DFT results

Compound, Case, Method, Remark, Hf 4f7/2 relative binding energy (substrate line set to zero) [eV], Initial-state term of ΔEB(Hf 4f7/2) relative to the substrate line [eV], Hf 4f7/2 core-level shift from the substrate line (final-state part only) [eV]
bare monoclinic HfO2(001), "surface Hf atom (bonded to 4 O, and to 2 O of the adsorbate; 0.8 Å below the adsorbate-free surface's top heavy atom) beside reacted H2O2 (split into HO2 (on Hf) and H (on O)), coverage 0.95 per nm²", r2SCAN ΔSCF on r2SCAN+rVV10 geometries, "its lab check passed, but had no case like this; the surface is metastable, as it has a lower form; other products may be lower; less sure for a transition metal in a compound", -0.13, -0.40, 0.27